1. bare Rh(111) substrate, ordered monolayer of the phosphonic acid C12H27O3P (R-PO(OH)2 → RPO3H* + ½ H2, R = dodecyl): optB88-vdW on rev-vdW-DF2 geometries (remark: not checked against measurements; a small difference, which magnifies errors) reaction energy per added molecule (on going from 3.22 to 4.02 per nm², negative if favourable) -3.1 eV, reaction energy per added molecule (on going from 4.02 to 4.60 per nm², negative if favourable) -2.6 eV
2. the reaction SiHCl3* → SiCl3* + H* on Si-terminated hexagonal MoSi2(10-11): r²SCAN+rVV10//rev-vdW-DF2 (remark: not checked against measurements) reaction energy (each species adsorbed separately) -0.75 eV
3. the gas-phase dissociative ionization e⁻ + AlMe(iPr) → Al(iPr)⁺ + CH3 + 2 e⁻: PBE0-D3(BJ)//ωB97X-D3(BJ) (remark: not checked against measurements) thermochemical threshold energy at 0 K 9.05 eV
4. MoO(NH)Cl$_4$(ad) → MoO(HCl)NCl$_3$(ad) step on the Mo/N termination of β-Mo$_2$N(001): harmonic transition-state theory on optB88-vdW//rev-vdW-DF2 (remark: the same calculation in rev-vdW-DF2 missed its lab check on barriers; the barrier may be too low, as DFT didn't follow the whole path) log10 of the forward rate constant in s⁻¹ (200 °C) -1.2, log10 of the forward rate constant in s⁻¹ (300 °C) 1.3, log10 of the forward rate constant in s⁻¹ (400 °C) 3.2, log10 of the backward rate constant in s⁻¹ (300 °C) 1.7
5. a-TiO$_2$ (4.1 OH/nm²), tricarbonyl(trimethylenemethane)ruthenium adsorbed on a full inhibitor layer of trimethoxy(propyl)silane (bound by Si(nPr)(OMe)3 + H* → SiC5H13O2* + CH4O; 2.0 per nm²), lateral cell area: 1.46 nm²: transition-state theory on r²SCAN+rVV10 (remark: not checked against measurements; one patch of a glass that a learned potential made; with estimated vibrations) Arrhenius activation energy of molecular desorption (250 °C) 0.55 eV, log10 of the prefactor of molecular desorption in s⁻¹ (250 °C) 17.6, log10 of the rate constant of molecular desorption in s⁻¹ (150 °C) 11.0, log10 of the rate constant of molecular desorption in s⁻¹ (250 °C) 12.3
6. a-SiO$_2$ (4.1 OH/nm²), butylphosphonic acid adsorbed, lateral cell area: 1.45 nm²: transition-state theory on HSE06-D3(BJ)//r²SCAN+rVV10 (remark: not checked against measurements; one patch of a glass that a learned potential made; the slab has a lower form) Arrhenius activation energy of molecular desorption (250 °C) 1.62 eV, log10 of the rate constant of molecular desorption in s⁻¹ (150 °C) 1.3, log10 of the rate constant of molecular desorption in s⁻¹ (250 °C) 5.0, log10 of the rate constant of molecular desorption in s⁻¹ (350 °C) 7.5, log10 of the rate constant of molecular desorption in s⁻¹ (450 °C) 9.3
7. amorphous indium gallium zinc oxide with an atomic ratio of In:Ga:Zn = 1:1:2, O atom (bonded to 2 In and 1 Ga at 1.89 to 2.11 Å), defect-free, melt-quenched sample 3: HSE06 on r²SCAN geometries (remark: such values missed their lab check; a learned potential made the glass) quadrupole coupling C_Q of ¹⁷O 5.73 MHz
8. Cu2O(100) with 5.6 bridging OH per nm² (a model of copper's native oxide), full inhibitor layer of butanal (bound by butanal → C4H8O*), 1.43 nm² cell, 5.6 molecules per nm²: rev-vdW-DF2//r²SCAN+rVV10 (remark: r2SCAN+rVV10 missed its lab check on layers' densities and losses; sensitive to the site; this layer may not form) mean reaction energy per molecule -0.30 eV, reaction energy of putting back the most weakly held molecule 0.33 eV
9. gas-phase dissociative electron attachment e⁻ + HfH(vinyl)3 → HfH(vinyl)2⁻ (rearranged) + C2H3: r²SCAN-D4//ωB97X-D3(BJ) (remark: not checked against measurements) thermochemical threshold energy at 0 K 2.89 eV
10. Co(iPr-dad)2 adsorbed on Co/Si-terminated CoSi(100) precovered with 20.5 Co per nm², 1.56 nm² cell, iPr-dad: 1,4-diisopropyl-1,4-diazabutadiene: optB88-vdW//rev-vdW-DF2 (remark: the same calculation in rev-vdW-DF2 missed its lab check on clean surfaces) adsorption energy (negative if bound) -4.50 eV
11. amorphous indium gallium zinc oxide with an atomic ratio of In:Ga:Zn = 3:2:1, In atom (neighbours O at 2.04, 2.05, 2.12 and 2.34 Å; nearest metal Ga at 3.15 Å; 2.19 Å from the defect) at an O vacancy (charge +1; the missing O was bonded to 2 In and 2 Ga; nearest metals Ga at 1.8 Å, Ga at 1.9 Å, In at 2.2 Å, In at 2.4 Å and Ga at 3.5 Å): LAK on r²SCAN geometries (remark: a learned potential made the glass; this form is never the stable one in HSE06) net s spin on the atom (in its PAW sphere) -0.002 electrons, net p spin on the atom (in its PAW sphere) -0.001 electrons, net d spin on the atom (in its PAW sphere) 0.002 electrons
12. D022 Ni$_3$Ta (I4/mmm): PBEsol + Boltzmann transport with electron-phonon scattering (remark: the same calculation in r2SCAN missed its lab check) phonon-limited resistivity at 295 K (along a) 8.38 μΩ cm, phonon-limited resistivity at 295 K (along c) 12.3 μΩ cm, phonon-limited resistivity at 295 K (from the conductivity's mean over directions) 9.37 μΩ cm, electron mean free path at 295 K, as ρλ over the phonon-limited resistivity 14.1 nm